First-principles data

Crystal, Space group, Theory, Calculated min. direct gap [eV]
Ba1 Na2 O4 Si1, No. 11, HSE06 hybrid DFT, 5.43
Be1 Lu2 O4, No. 139, r2SCAN meta-GGA, 3.80